First-principles data

With r2SCAN meta-GGA, we obtain for BaLaScOsSiO₃ (space group P4/nmm) a shear modulus μ of 66 GPa and a Young's modulus of 170 GPa.
Calculations on the (111) surface of ZrRuTe (space group Pnma) with r2SCAN meta-GGA yield a surface energy of 1.1 J/m2.
Calculations on a (332)-oriented surface of Na₃LuF₆ (space group Ia3̄) with r2SCAN meta-GGA (remark: perhaps lowered by a distortion) yield a surface energy of 0.6 J/m2.
Calculations on a (130)-oriented surface of Ta₁₅C₁₄ (space group Immm) with r2SCAN meta-GGA yield an E_vac − E_F of 3.6 eV.